Simulation summary

## SbB2O4F (P32), at 300 K
DFT-r2SCAN results
κL along a in a single 100 nm grain: 1.4 W/(m K)
lattice thermal conductivity along the b axis within a single 100 nm grain: 1.4 W/(m K)
c-axis lattice thermal conductivity of a single 100 nm grain: 3.0 W/(m K)

## ZrCuGeAs (P4/nmm)
DFT-r2SCAN results
electrical resistivity along the a axis at 300 K: 13 uOhm cm
ρ (I ∥ c) at 300 K: 53 uOhm cm